Simulation summary

Al6 Co1 (Cmcm, #63) was studied in r2SCAN meta-GGA, where its mass density equals 3.57 g cm⁻³.